First-principles data

At the RPBE at r2SCAN's lattice level, the Ti(Hf)–H(i) center in ferroelectric orthorhombic HfO2 (C1-symmetric defect with net charge 0) shows a bond length H-O (at the defect) of 0.977 Å and a distance H···O (to the nearest acceptor that the defect's H faces) of 2.061 Å. According to r2SCAN meta-GGA, the v(Ge)–H(i) center in α-quartz GeO2 in #152 (C1-symmetric defect with net charge -1) has a bond length H-O (at the defect, 72-site cell, one k-point) of 1.020 Å, a distance H···O (to the nearest acceptor that the defect's H faces, 72-site cell, one k-point) of 1.587 Å, a bond length O-O (at the defect, 72-site cell, one k-point) of 1.470 Å and a net spin moment of 0 μB.